compound & space group & system & functional & remark & result \\
\hline
Ti3TaSi4 & Pmmm & - & DFT-PBEsol & - & volume 14.6 Å³ per atom \\
orthorhombic PdGe & - & (010) surface plane, 5.4 Å thick & PET-MAD-S 1.6 (machine-learned potential) & - & surface energy 1.16 J/m² \\
LaCu2Si2 & I4/mmm & Ga substituting for Si, 1 in 10 & revPBE+D3(BJ) & doubtful: it includes the strain energy of another functional's geometry & substitution energy 0.39 eV \\
Ni2GeSi & P21/m & (001) surface, 17.0 Å film & MACE-MPA-0 (machine-learned potential) & - & surface energy 1.30 J/m² \\